Calculated properties

r2SCAN+rVV10 run on P-3m1 Sc2C(01-11) on F-43m SiGe(110) finished: minimum distance across the interface d_min = 1.90 Å, interfacial dipole energy = -1.58 eV
r2SCAN+rVV10 run on orthorhombic Cu2SnTe3 (010)/tetragonal Mo2N (101) finished: minimum distance across the interface d_min = 2.53 Å
r2SCAN+rVV10 run on orthorhombic TiGe2 (010)/trigonal MgAl2C2 (0001) finished: minimum distance across the interface d_min = 2.06 Å, interfacial dipole energy = 1.22 eV
r2SCAN+rVV10 run on P-62m Pd2Si(11-21) on I4122 CdAs2(110) finished: minimum distance across the interface d_min = 2.46 Å, interfacial dipole energy = 1.20 eV
r2SCAN+rVV10 run on rhombohedral Bi (0001)/tetragonal Ga2AsP (100) [zincblende (110)] finished: minimum distance across the interface d_min = 2.92 Å, interfacial dipole energy = -0.62 eV
r2SCAN+rVV10 run on cubic ScAl3 (100)/rhombohedral NaN3 (01-12) finished: minimum distance across the interface d_min = 2.27 Å, interfacial dipole energy = 1.73 eV
r2SCAN+rVV10 run on P6/mmm YGa2(0001) on I-42d CuBS2(103) finished: minimum distance across the interface d_min = 2.42 Å, interfacial dipole energy = -1.25 eV
r2SCAN+rVV10 run on P4/mmm NbIr(101) on P3121 AlAsO4(01-12) finished: minimum distance across the interface d_min = 2.01 Å, interfacial dipole energy = -1.35 eV
r2SCAN+rVV10 run on P63/mmc C(0001) on P21/m TiS3(001) finished: minimum distance across the interface d_min = 3.43 Å, interfacial dipole energy = -0.73 eV
r2SCAN+rVV10 run on P63/mmc Ru(0001) on R-3c Al2O3(0001) finished: minimum distance across the interface d_min = 2.38 Å, interfacial dipole energy = 1.93 eV
r2SCAN+rVV10 run on Fm-3m Co2FeAl(110) on Fd-3m Si(110) finished: minimum distance across the interface d_min = 2.21 Å, interfacial dipole energy = -0.03 eV
r2SCAN+rVV10 run on cubic Ca (111)/hexagonal SrIn2P2 (0001) finished: minimum distance across the interface d_min = 3.24 Å, interfacial dipole energy = -1.26 eV
r2SCAN+rVV10 run on Fm-3m Ag(111) on Fm-3m Mg2Sn(111) finished: minimum distance across the interface d_min = 2.72 Å, interfacial dipole energy = 1.52 eV
r2SCAN+rVV10 run on Fd-3m HfMo2(100) on Pmc21 AlInN2(010) [wurtzite (10-10)] finished: minimum distance across the interface d_min = 1.94 Å, interfacial dipole energy = -0.32 eV
r2SCAN+rVV10 run on cubic DyH2 (111)/cubic CdSe (110) finished: minimum distance across the interface d_min = 2.24 Å, interfacial dipole energy = -1.39 eV
r2SCAN+rVV10 run on cubic LaMg (100)/TaN (11-20) (P-62m) finished: minimum distance across the interface d_min = 2.29 Å
r2SCAN+rVV10 run on cubic ZrIr3 (100)/monoclinic InGa3N4 (010) [wurtzite (11-20)] finished: minimum distance across the interface d_min = 2.06 Å, interfacial dipole energy = -0.16 eV
r2SCAN+rVV10 run on hexagonal NbSi2 (0001)/hexagonal MoTe2 (0001) finished: minimum distance across the interface d_min = 2.87 Å, interfacial dipole energy = -0.18 eV
r2SCAN+rVV10 run on Pm-3m ScAl3(111) on P-3m1 La2O3(0001) finished: minimum distance across the interface d_min = 1.92 Å, interfacial dipole energy = 2.20 eV
r2SCAN+rVV10 run on P63/mmc AuSn(10-11) on I-42d CuAlSe2(110) finished: minimum distance across the interface d_min = 2.46 Å, interfacial dipole energy = -0.32 eV
r2SCAN+rVV10 run on P21/c Co2Al9(101) on Fm-3m Rb2Te(111) finished: minimum distance across the interface d_min = 2.70 Å, interfacial dipole energy = 2.90 eV
r2SCAN+rVV10 run on tetragonal CoPt (001)/cubic MnS (100) finished: minimum distance across the interface d_min = 2.48 Å, interfacial dipole energy = 1.37 eV
r2SCAN+rVV10 run on orthorhombic TaNi3 (010)/InSe (0001) (P63/mmc) finished: minimum distance across the interface d_min = 2.26 Å, interfacial dipole energy = -0.02 eV
r2SCAN+rVV10 run on hexagonal Ti2GaC (0001)/cubic Fe (111) finished: minimum distance across the interface d_min = 2.25 Å